compound	space group	method	R(450 nm) [%]	R(550 nm) [%]	R(633 nm) [%]	R(650 nm) [%]
orthorhombic V6WGe	Amm2, orthorhombic	r²SCAN	52	51	56	56
tetragonal VNi15Si4	P4/mmm, tetragonal	r²SCAN	61	68	69	69
orthorhombic Pt5Cu2Ga	Pbam, orthorhombic	r²SCAN	60	65	68	69
hexagonal Zr2NbZn6	P6/mmm, hexagonal	r²SCAN	45	51	52	53